Computed values

| crystal | space group | system | functional | remark | activation energy for migration along [010] neglecting zero-point energy [eV] | activation energy for migration parallel to [010] including r2SCAN zero-point energy [eV] |
|---|---|---|---|---|---|---|
| rhodium silicide | Pnma | interstitial N diffusion | PBEsol on rescaled r2SCAN geometries | not checked against measurements | 0.88 | 0.84 |